First-principles data

Task: estimate the PBEsol result for Na2InAlS4 (space group I-4).
Answer: static dielectric constant 8

Task: estimate the PBEsol result for AgAu5 (space group P2/m).
Answer: electronic DOS in a window of about ±0.4 eV centered on the Fermi energy 0.293 states/eV per atom

Task: estimate the PBEsol result for β-Al2O5Ti (space group Cmcm).
Answer: volume per atom 10 Å3/atom

Q: What does vdW-DF-cx give for Cu2Si (space group Cmcm)?
A: The calculated electronic band gap is 0.0 eV.

Task: estimate the HSE06 result for MgO2Zn (space group P3m1).
Answer: calculated electronic band gap 3.5 eV
In the lab, Mg0.5Zn0.5O (alloy) shows a band gap of 4.5 eV (film).

Q: What does TASK give for AsBi3Ga4 (space group R3m)?
A: The electronic DOS in a window of about ±0.2 eV centered on the Fermi energy is 0.046 states/eV per atom.

Q: What does r2SCAN give for Cs2F4KRb (space group P2/m)?
A: The volume per atom is 24 Å3/atom.

Q: What does r2SCANh give for CaNbSbO6 (space group Cm) (remark: doubtful: it includes the strain energy of another functional's geometry)?
A: The E_mix (ref. CaNb2O6 and CaSb2O6, both C2/m) is 20.78 meV per atom.